Calculated properties

MACE-MPA-0 (machine-learned potential) run on Pb6SeTe5 (space group P-3m1, #164) finished: shear modulus (Hill average) = 20.73 GPa, Young's modulus (Hill average) = 52.87 GPa, elastic constant C11 = 65.35 GPa, elastic constant C12 = 21.98 GPa, elastic constant C13 = 30.32 GPa, elastic constant C33 = 56.87 GPa